Computed values

cubic SrTiO3 (Pm-3m), interstitial Ag | DD-RSH-CAM (remark: a lower state may be missing; this method missed its lab check on levels) | FWHM at 300 K of the luminescence from electron capture by a centre of charge +2: 0.79 eV